Computed values

Task: estimate the PET-OMat-S (machine-learned potential) result for the Va(Au)^0 defect (7-fold site) in orthorhombic SrAu3Sn3 [Pmmn, no. 59] (28-atom cell, from the pure elements).
Answer: E_form 0.99 eV

Task: estimate the PET-OMAD-S (machine-learned potential) result for the Pd(Ga)^0 defect (4-fold site) in rhombohedral BaPtPd2Ga4 [R-3m, no. 166] (32-atom cell, from the pure elements).
Answer: E_form 0.35 eV

Q: What does WC give for the Ga(In)^0 defect (site 1 of 3) in triclinic In3Ga4As7 [P1, no. 1] (28-atom cell, from the pure elements) (remark: doubtful: it includes the strain energy of another functional's geometry)?
A: The E_form is -0.29 eV.

Task: estimate the LAK result for the Va(Zr)^0 defect in cubic Zr4As3 [I-43d, no. 220] (28-atom cell, Zr-rich) (remark: doubtful: it includes the strain energy of another functional's geometry).
Answer: E_form 1.10 eV

Q: What does MACE-MPA-0 (machine-learned potential) give for the Te(Ga)^0 defect in rhombohedral silver gallium telluride [R3m, no. 160] (28-atom cell, from the pure elements)?
A: The E_form is 1.00 eV.

Q: What does PET-OMat-S (machine-learned potential) give for the Pd(Pt)^0 defect (site 2 of 2) in monoclinic Ba8Pt3Pd2 [C2/m, no. 12] (26-atom cell, from the pure elements)?
A: The E_form is 0.57 eV.

Q: What does r²SCAN give for a neutral Ti vacancy (site 2 of 3) in ZrTi3C2Se2 [P3m1] (32-atom cell, from the pure elements)?
A: The E_form is 4.24 eV.

Q: What does r²SCAN give for a neutral Sc-on-Y antisite (site 3 of 3) in Y6ScAlN8 [R-3m] (48-atom cell, from the pure elements)?
A: The E_form is -0.43 eV.

Task: estimate the HSE result for a neutral Pt vacancy (site 1 of 4) in Ti2Pt9Zn [P4/mmm] (24-atom cell, from the pure elements) (remark: doubtful: it includes the strain energy of another functional's geometry).
Answer: E_form 2.00 eV

Task: estimate the LDA result for the H(i)^0 defect in tetragonal La5CSe4 [I4, no. 79] (40-atom cell, from the pure elements) (remark: doubtful: it includes the strain energy of another functional's geometry).
Answer: E_form -0.79 eV

Q: What does GGA-PBEsol give for the W(Ta)^0 defect (next to 4 Mo, 4 Ta and 6 W) in orthorhombic ordered TaW1.5Mo1.5 [Pmm2, no. 25] (32-atom cell, from the pure elements)?
A: The E_form is 0.27 eV.

Q: What does mBEEF give for the Va(Sn)^0 defect in rhombohedral Pb3SnS4 [R-3m, no. 166] (32-atom cell, from the pure elements) (remark: doubtful: it includes the strain energy of another functional's geometry)?
A: The E_form is 1.33 eV.

Task: estimate the GGA-PBEsol result for a neutral Ga vacancy in GaPOS3 [P1] (36-atom cell, from the pure elements).
Answer: E_form 4.20 eV

Q: What does HSE give for the Va(Sn)^0 defect (site 1 of 6) in monoclinic ordered Sn0.6Si0.4 [Cm, no. 8] (30-atom cell, Si-rich) (remark: doubtful: it includes the strain energy of another functional's geometry)?
A: The E_form is 1.98 eV.

Q: What does AM05 give for the Pt(i)^0 defect in hexagonal Pt2BiSb [P-6m2, no. 187] (32-atom cell, from the pure elements) (remark: doubtful: it includes the strain energy of another functional's geometry)?
A: The E_form is 0.72 eV.

Task: estimate the AM05 result for a neutral Al-on-Ge antisite in Sr2Au4Al3Ge [P-4m2] (40-atom cell, from the pure elements) (remark: doubtful: it includes the strain energy of another functional's geometry).
Answer: E_form -0.45 eV